DFT results

GaMnRh2 in Fm-3m; DFT-r2SCAN; total magnetic moment per atom 0.0 μB/atom
TaHf2Te2 in I4/mmm; r2SCAN+rVV10; total magnetic moment per atom 0.0 μB/atom